First-principles data

Task: estimate the HSE06@PBE result for a thin film exposing the (110) face of InSb (about 9 Å thick, with As for the outermost Sb).
Answer: theoretical minimum vertical band gap 0.948 eV